First-principles data

r2SCAN+rVV10 with HSE06 band edges run on P4/mmm MnPt(110) on P-62m CaAgP(10-10) (remark: this method failed a lab check: a barrier's change between two metals on one substrate) finished: n-SBH = -0.19 eV, p-SBH = 0.33 eV